Formula	Space group	System	Functional	Remark	Result
arsenic pentachloride	P4/nmm, tetragonal	(2 2 1)-oriented surface	r²SCAN+rVV10	perhaps lowered by a distortion	E_surf 0.16 J m-2
NaInSnO4	Pnma, orthorhombic	-	HSE06 hybrid DFT	-	computed minimum direct band gap 2.83 eV; ρ 6.12 g/cc
LiTlBr4	I-4, tetragonal	(1 0 2)-oriented surface	r²SCAN+rVV10	-	E_surf 0.25 J m-2
MoSbS4	P63/mmc	-	r²SCAN+rVV10	-	volume per atom 20.6 Å^3/atom
SrHfSnS5	P21/m, monoclinic	-	r2SCAN meta-GGA	-	ρ 4.79 g/cc; E_hull (compound itself excluded from the hull) 24 meV per atom; atomisation energy per atom 4.75 eV atom⁻¹
Zn2SnO3(CO3)	P-1	-	r²SCAN+rVV10	-	volume per atom 11.7 Å^3/atom
MgMnIr	P4/nmm, tetragonal	-	r2SCAN meta-GGA	-	bulk modulus K 93 GPa
Zn3B4Sb5	Pm	-	the learned potential PET-MAD, at its own relaxed structure and not DFT's	-	mean atomic volume of the MLFF-optimized structure 19.77 Å^3/atom; ML-potential energy of formation for structures optimised with the same potential 0.048 eV atom⁻¹; energy relative to competing phases from a machine-learning potential at its own optimized geometries 111 meV per atom